{"compound": "bridgmanite (MgSiO3)", "space_group": "Pnma, no. 62", "method": "DFT-PBEsol", "E − E(C2/m) [meV/atom]": -59.96}
{"compound": "anatase TiO2", "method": "Buckingham (force field)", "E − E(C2/m) [meV/atom]": -53.23}
{"compound": "cubic perovskite BiBaO3", "method": "DFT (LDA)", "remark": "doubtful: it includes the strain energy of another functional's geometry", "E − E(C2/m) [meV/atom]": 35.17}
{"compound": "BiSe2", "space_group": "Pa-3, no. 205", "method": "DFT-PBE", "remark": "doubtful: it includes the strain energy of another functional's geometry", "E − E(C2/m) [meV/atom]": 177.4}
{"compound": "TaAl", "space_group": "Pm-3m", "method": "LAK", "remark": "doubtful: it includes the strain energy of another functional's geometry", "E − E(C2/m) [meV/atom]": 219.7}
{"compound": "CdSnO3", "space_group": "Pnma", "method": "DFT-r2SCAN", "remark": "doubtful: it includes the strain energy of another functional's geometry", "E − E(C2/m) [meV/atom]": -104.9}